Simulation summary

monoclinic FeTaSe₃ [P2₁/m] by HSE06+D3(BJ) (remark: not the ground state) => volume per atom 21 A^3/atom